Simulation summary

| formula | case | method | remark | result |
|---|---|---|---|---|
| fluorinated (-111) face of monoclinic-phase HfO2 carrying 18.3 fluorine atoms per square nanometer | surface F atom (bonded to 2 Hf; 3.0 Å below the adsorbate-free surface's top heavy atom) beside intact adsorbed ZrCp(NMe2)3, at a coverage of 0.76/nm² | r²SCAN ΔSCF on r²SCAN+rVV10 geometries | its lab check passed, but had no case like this; the surface is metastable, as it has a lower form; partly dissociated, with a bond stretched by over 18%; a bond of the surface opens | core-level F 1s binding energy (from the vacuum level of the adsorbate-free surface, calibrated to one measured line) 693.33 eV |
| fluorine-terminated anatase TiO2(101) (5.2 terminal F/nm², 5.2 bridging F/nm²) | surface F atom (bonded to Mo of the adsorbate; 0.4 Å above the adsorbate-free surface's top heavy atom) beside reacted MoO2Cl2 (turned into Cl2FMoO2 (with F from the slab, on F and Ti)), at a coverage of 0.86/nm² | r²SCAN ΔSCF on r²SCAN+rVV10 geometries | its lab check passed, but had no case like this; other products may be lower | core-level F 1s binding energy (from the vacuum level of the adsorbate-free surface, calibrated to one measured line) 691.14 eV |
| Si(100)-(2×1), with one F on each dimer atom | surface F atom (bonded to Si, and to Al of the adsorbate; level with the adsorbate-free surface's top heavy atom) beside intact adsorbed AlEt3, coverage 0.85 per nm² | r²SCAN ΔSCF on r²SCAN+rVV10 geometries | its lab check passed, but had no case like this; at best metastable, as a reacted form is lower | core-level F 1s binding energy (from the vacuum level of the adsorbate-free surface, calibrated to one measured line) 692.44 eV |
| hydroxylated wurtzite ZnO(0001) (5.6 bridging OH/nm²) | F atom (bonded to Mo, and to Zn of the surface) of intact adsorbed MoF6, at a coverage of 0.92/nm² | HSE06 ΔSCF on r²SCAN+rVV10 geometries | its lab check passed, but had no case like this; the slab has an unscreened polarization field; partly dissociated, with a bond stretched by over 18%; the slab's own field lowers the top's lines by roughly 0.2 eV against the substrate's; a bond of the surface opens | core-level F 1s binding energy (from the vacuum level of the adsorbate-free surface, calibrated to one measured line) 687.12 eV |
| F/AlN(0001) at θ = 0.75 F per surface Al | surface F atom (bonded to Al; level with the adsorbate-free surface's top heavy atom; F-Al 1.65 Å; one of 2 alike) beside reacted SiMe3Cl (split into C3H9Si (on F) and Cl (on Al)), at a coverage of 1.00/nm² | PBEsol ΔSCF on r²SCAN+rVV10 geometries | its lab check passed, but had no case like this; the slab has an unscreened polarization field; the slab's own field lowers the top's lines by roughly 0.55 eV against the substrate's; other products may be lower | core-level F 1s binding energy (from the vacuum level of the adsorbate-free surface, calibrated to one measured line) 690.03 eV |
| Ta(110) (clean surface) | F atom (bonded to 3 Ta of the surface; one of 2 alike) of reacted MoF6 (split into F4Mo (on Ta) and 2 × F (on Ta)), at a coverage of 0.81/nm² | RPBE ΔSCF on r²SCAN+rVV10 geometries | its lab check passed, but had no case like this; other products may be lower | core-level F 1s binding energy (from the Fermi level, calibrated to one measured line) 685.24 eV |
| bare W(110) | F atom (in CF; bonded to C) of reacted CF3 (split into CF (on W) and 2 × F (on W)), coverage 0.88 per nm² | PBEsol ΔSCF on r²SCAN+rVV10 geometries | its lab check passed, but had no case like this; other products may be lower | core-level F 1s binding energy (from the Fermi level, calibrated to one measured line) 685.18 eV |